Calculations on C6HI2N3O6 (space group C2) with rMGGAC (remark: doubtful) yield a directionally averaged hole effective mass (harmonic mean) of 3.352 m0.
With PBEsol, we obtain for Ti6PtIn (space group Pm-3) (at 1.5 GPa) a V/N of 16 Å³/atom.